| compound | space group | method | result |
|---|---|---|---|
| tetragonal CaZrIr2Al | I-4m2, #119 | r2SCAN | average Bader volume per Ca atom 13.8 Å³; average Bader volume per Zr atom 14.4 Å³; average Bader volume per Ir atom 32.3 Å³; average Bader volume per Al atom 8.2 Å³ |
| tetragonal CsRb2TeF | P4/mmm, #123 | r²SCAN+rVV10 | average Bader volume per Cs atom 36.3 Å³; average Bader volume per Rb atom 28.8 Å³; average Bader volume per Te atom 64.2 Å³; average Bader volume per F atom 16.2 Å³ |
| rhombohedral InTiSe2 | R-3m, #166 | r2SCAN | average Bader volume per In atom 32.0 Å³; average Bader volume per Ti atom 9.6 Å³; average Bader volume per Se atom 28.3 Å³ |
| BaMgTiF7 | P21/c | r²SCAN+U | average Bader volume per Ba atom 23.5 Å³; average Bader volume per Mg atom 4.5 Å³; average Bader volume per Ti atom 8.0 Å³; average Bader volume per F atom 13.8 Å³ |
| Hf2BiP | P63/mmc | r2SCAN | average Bader volume per Hf atom 14.8 Å³; average Bader volume per Bi atom 32.1 Å³; average Bader volume per P atom 23.4 Å³ |
| Sr2ZrSnO6 | P21/c | r2SCAN | average Bader volume per Sr atom 16.3 Å³; average Bader volume per Zr atom 9.8 Å³; average Bader volume per Sn atom 9.6 Å³; average Bader volume per O atom 14.0 Å³ |
| La4GaCBi | Cmcm | r2SCAN | average Bader volume per La atom 26.2 Å³; average Bader volume per Ga atom 44.2 Å³; average Bader volume per C atom 18.2 Å³; average Bader volume per Bi atom 49.3 Å³ |
| tetragonal Rh3PtIn4 | I4/mmm, #139 | r2SCAN | average Bader volume per Rh atom 18.1 Å³; average Bader volume per Pt atom 20.5 Å³; average Bader volume per In atom 14.8 Å³ |
| tetragonal Mg4PdAu5 | P4/mmm, #123 | r2SCAN | average Bader volume per Mg atom 5.6 Å³; average Bader volume per Pd atom 16.5 Å³; average Bader volume per Au atom 26.6 Å³ |
| monoclinic Na2GeSe3 | P2_1/c, #14 | r²SCAN+rVV10 | average Bader volume per Na atom 10.3 Å³; average Bader volume per Ge atom 15.4 Å³; average Bader volume per Se atom 39.8 Å³ |
| tetragonal HfNb2Si2 | P4/mbm, #127 | r2SCAN | average Bader volume per Hf atom 14.9 Å³; average Bader volume per Nb atom 15.9 Å³; average Bader volume per Si atom 17.7 Å³ |
| CaCoSi2O6 pyroxene | - | r²SCAN+U | average Bader volume per Ca atom 11.7 Å³; average Bader volume per Co atom 9.0 Å³; average Bader volume per Si atom 2.8 Å³; average Bader volume per O atom 14.2 Å³ |
| SiTeS | P21/c | r²SCAN+rVV10 | average Bader volume per Si atom 10.8 Å³; average Bader volume per Te atom 43.4 Å³; average Bader volume per S atom 33.1 Å³ |
| tetragonal BaZn2Ge2 | I4/mmm, #139 | r2SCAN | average Bader volume per Ba atom 25.7 Å³; average Bader volume per Zn atom 18.2 Å³; average Bader volume per Ge atom 23.6 Å³ |
| CoPd8Zn2 | C2/m | r2SCAN | average Bader volume per Co atom 11.3 Å³; average Bader volume per Pd atom 15.6 Å³; average Bader volume per Zn atom 11.0 Å³ |
| monoclinic C12H9Cl2N5OZn2 | C2/c, #15 | r²SCAN+rVV10 | average Bader volume per Zn atom 11.9 Å³; average Bader volume per C atom 9.7 Å³; average Bader volume per O atom 18.1 Å³; average Bader volume per N atom 13.7 Å³; average Bader volume per H atom 5.7 Å³; average Bader volume per Cl atom 34.5 Å³ |
| orthorhombic Na2PdBr5 | Cmcm, #63 | r²SCAN+rVV10 | average Bader volume per Na atom 9.5 Å³; average Bader volume per Pd atom 15.7 Å³; average Bader volume per Br atom 37.7 Å³ |
| tetragonal VIrPt2 | P4/mmm, #123 | r2SCAN | average Bader volume per V atom 8.9 Å³; average Bader volume per Ir atom 16.3 Å³; average Bader volume per Pt atom 16.2 Å³ |
| orthorhombic Ho3In5 | Cmcm, #63 | r2SCAN | average Bader volume per Ho atom 18.9 Å³; average Bader volume per In atom 29.0 Å³ |
| tetragonal K5Ti3F14 | P4/mnc, #128 | r²SCAN+U | average Bader volume per K atom 19.6 Å³; average Bader volume per Ti atom 8.0 Å³; average Bader volume per F atom 16.1 Å³ |
| monoclinic Na2La(CO3)(PO4) | P2_1/m, #11 | r2SCAN | average Bader volume per Na atom 9.2 Å³; average Bader volume per La atom 18.6 Å³; average Bader volume per C atom 3.5 Å³; average Bader volume per P atom 2.9 Å³; average Bader volume per O atom 17.1 Å³ |
| hexagonal MgRh6SiP3 | P-6m2, #187 | r2SCAN | average Bader volume per Mg atom 5.8 Å³; average Bader volume per Rh atom 15.5 Å³; average Bader volume per Si atom 9.6 Å³; average Bader volume per P atom 14.3 Å³ |
| Mg3AgAu | Pm-3m | r2SCAN | average Bader volume per Mg atom 7.6 Å³; average Bader volume per Ag atom 32.7 Å³; average Bader volume per Au atom 39.4 Å³ |
| orthorhombic K2NaLiSe2 | Ibam, #72 | r²SCAN+rVV10 | average Bader volume per K atom 23.2 Å³; average Bader volume per Na atom 9.5 Å³; average Bader volume per Li atom 4.0 Å³; average Bader volume per Se atom 48.5 Å³ |